Computed values

quartz (silicon dioxide) (P3_221), Si_i defect, charge +1, spin 1/2, about C1 symmetry, nucleus: O with 2 Si at 1.59 to 1.60 Å, part of the defect, 3.18 Å from the atom with the most spin; PBEsol on HSE06 geometries (remark: the state is in doubt); isotropic hyperfine interaction with the oxygen-17 nucleus -6.34 MHz; anisotropic part b of the ¹⁷O hyperfine interaction (A∥ = a_iso + 2b) -2.85 MHz; nuclear quadrupole coupling constant of ¹⁷O -4.56 MHz; atomic spin population (Voronoi partitioning) 0.015 electrons
monoclinic hafnia (P2_1/c), Ti_i defect, charge +3, spin 1/2, about C1 symmetry, nucleus: O with 1 Ti at 2.15 Å and 4 Hf at 2.20 to 2.44 Å, 2.15 Å from the atom with the most spin; PBEsol on HSE06 geometries; isotropic hyperfine interaction with the oxygen-17 nucleus -0.26 MHz; anisotropic part b of the ¹⁷O hyperfine interaction (A∥ = a_iso + 2b) -4.02 MHz; nuclear quadrupole coupling constant of ¹⁷O -2.51 MHz; atomic spin population (Voronoi partitioning) 0.032 electrons
α-aluminum oxide (R-3c), Ga_Al defect, charge +1, spin 1/2, about C1 symmetry, nucleus: O with 3 Al at 1.85 to 2.03 Å, with the most spin; HSE; isotropic hyperfine interaction with the oxygen-17 nucleus -48.8 MHz; anisotropic part b of the ¹⁷O hyperfine interaction (A∥ = a_iso + 2b) -94.6 MHz; nuclear quadrupole coupling constant of ¹⁷O -10.3 MHz; η 0.25; atomic spin population (Voronoi partitioning) 0.593 electrons; net s-electron spin within the atom's projector augmented-wave sphere 0.010 electrons
monoclinic ZrO2 (P21/c), C on O's site, charge +1, spin 1/2, on the O site with 3 Zr at a mean 2.09 Å, about C1 symmetry, nucleus: O with 1 C at 1.38 Å and 3 Zr at 2.13 to 2.80 Å, 1.38 Å from the atom with the most spin; r2SCAN on HSE06 geometries (remark: this charge is never the stable one; in a test radical the isotropic part was over 25% off the all-electron value); isotropic hyperfine interaction with the oxygen-17 nucleus -25.0 MHz; anisotropic part b of the ¹⁷O hyperfine interaction (A∥ = a_iso + 2b) -18.7 MHz
IGZO (P2/m), Si_Ga–V_In, Ga and Zn ordered in rows, charge -1, spin 1/2, on the In site with 6 O at a mean 2.19 Å, about C1 symmetry, nucleus: O with 1 Zn at 2.02 Å and 2 In at 2.24 Å, with the most spin; PBEsol on HSE06 geometries; isotropic hyperfine interaction with the oxygen-17 nucleus -19.7 MHz; anisotropic part b of the ¹⁷O hyperfine interaction (A∥ = a_iso + 2b) -79.5 MHz; nuclear quadrupole coupling constant of ¹⁷O -6.96 MHz; atomic spin population (Voronoi partitioning) 0.561 electrons
diamond cubic Si (Fd-3m), Au on Si's site next to interstitial O, charge 0, spin 1/2, about Cs symmetry, nucleus: O with 2 Si at 1.62 to 1.63 Å, part of the defect, 3.79 Å from the atom with the most spin; DD-PBE0 on HSE06 geometries; isotropic hyperfine interaction with the oxygen-17 nucleus 0.70 MHz; anisotropic part b of the ¹⁷O hyperfine interaction (A∥ = a_iso + 2b) 0.08 MHz; nuclear quadrupole coupling constant of ¹⁷O -5.16 MHz; atomic spin population (Voronoi partitioning) 0.004 electrons
sinoite (disilicon dinitride oxide), P_Si–H_i, charge +1, spin 1/2, about C1 symmetry, nucleus: O with 2 Si at 1.62 Å, 2.44 Å from the atom with the most spin; DD-PBE0 on HSE06 geometries (remark: this charge is never the stable one); isotropic hyperfine interaction with the oxygen-17 nucleus -16.2 MHz; anisotropic part b of the ¹⁷O hyperfine interaction (A∥ = a_iso + 2b) -3.63 MHz; nuclear quadrupole coupling constant of ¹⁷O -5.37 MHz; atomic spin population (Voronoi partitioning) 0.020 electrons
tetragonal germania, Al_Ge defect, charge 0, spin 1/2, about Cs symmetry, nucleus: O with 3 Ge at 1.87 to 1.93 Å, 2.65 Å from the atom with the most spin, mean of 2 alike; HSE; isotropic hyperfine interaction with the oxygen-17 nucleus -1.47 MHz; anisotropic part b of the ¹⁷O hyperfine interaction (A∥ = a_iso + 2b) -3.92 MHz; nuclear quadrupole coupling constant of ¹⁷O 7.58 MHz; η 0.06; atomic spin population (Voronoi partitioning) 0.018 electrons; integrated p spin density inside the atomic PAW sphere 0.017 electrons